Compound; Case; Method; Remark; Result
uncovered Cu(110) surface; reaction SiH2Cl2 → SiH2Cl* + Cl* (dissociative adsorption), 1.08 nm² cell; r²SCAN+rVV10; "this method missed its lab check on barriers; a lower path may exist"; "activation energy from the adsorbed state 0.05 eV; saddle-point energy relative to the separated reactants -1.33 eV; energetic span δE, max(Ej − Ei) with state j after state i 0.05 eV"
fluorinated rutile TiO2(110), with 5.2 terminal F and 5.2 bridging F per nm²; etch step *TiF + *O + HF(g) + H2O(g) → *TiF-F + *O-H + H2O(g) (HF splitting its H-F bond over TiF and O, with H2O as the proton's relay), 1.15 nm² cell; RPBE//r²SCAN+rVV10; "not checked against measurements; a higher saddle may lie on the way; sensitive to the slab's thickness; the saddle covers only a later part of the step; the surface is metastable, as it has a lower form"; "activation energy from the adsorbed state 1.07 eV; transition-state energy vs. reactants at infinite separation 0.88 eV"